We ran GGA-PBE on bcc Fe (space group Im-3m) and found that its net magnetization is 2.2 μ_B/atom. In experiments on it, the saturation moment per atom is 2.219 μB (bcc).
When monoclinic intermetallic Co5Pd3 (space group C2/m) is calculated with GGA-PBEsol, the net magnetization is 1.2 μ_B/atom.
When orthorhombic Mo2S3Te (space group Imm2) is calculated with PBE+D3(BJ), the a-axis length is 3.233 Å, the b-axis lattice constant is 25.42 Å, the length of lattice vector c is 5.566 Å, the theoretical density is 6.037 g/cc, the nearest-neighbor distance averaged over all atoms is 2.451 Å and the shortest bond length from Te to its first coordination sphere is 2.689 Å.
We ran r²SCAN on a sheet of Nb2SeTe3 and found that its DOS near E_F (about ±0.2 eV) is 0.684 states/eV per atom.